## RhSi (No. 62), tantalum diffusion via vacancies, replacing rhodium, paired with a rhodium vacancy, b the shortest and c the longest axis
PBEsol on r2SCAN geometries results
remark: the same calculation in r2SCAN missed its lab check; may not be converged with the cell's size; an upper bound
activation energy of diffusion at a fixed vacancy concentration: 2.49 eV

## Cl-Si(111) with one Si-Cl bond on each topmost Si atom, one impact of a neutral 25 eV Ar atom, vertical incidence, aimed 0.1 Å from the highest Si, line passing 0.10 Å from an Cl at z = +2.1 Å and 0.10 Å from an Si at z = 0 (z up from the top), slab 0 K
r2SCAN results
remark: not checked against measurements; one trajectory, not a mean
post-impact energy of the relaxed slab and all species leaving it, kinetic energy excluded, with respect to the original slab and the isolated projectile: 7.14 eV

## bare RuO2(110), ordered monolayer of the alcohol C4H10O (R-OH → RO* + H*, R = butyl, H* on a surface anion), 2.55 molecules per nm², 1 per cell
optB88-vdW on rev-vdW-DF2 geometries results
remark: this kind of calculation missed its lab check; r2SCAN+rVV10's magnetism here may be an artefact; such changes were mostly too negative; noisy by about 0.05 eV; without spin, though the layer may be magnetic
WF shift vs. uncoated substrate: -0.94 eV

## glassy AlF3, ligand transfer F* + Zn(C2H5)2 → C2H5* + ZnF(C2H5), which hands C2H5 to a top Al atom (originally bonded to 5 F), periodic surface cell, 1.39 nm² in area
rev-vdW-DF2//r2SCAN+rVV10 results
remark: r2SCAN+rVV10 missed its lab check on barriers; a lower path may exist; one site of one small amorphous model; the barrier may be largely the molecule's release from another site; the saddle may be that of another motion
intrinsic barrier from the adsorbed state: 0.85 eV
energy of the TS referenced to the separated reactants: 0.14 eV
reverse barrier height referenced to the adsorbed products: 0.04 eV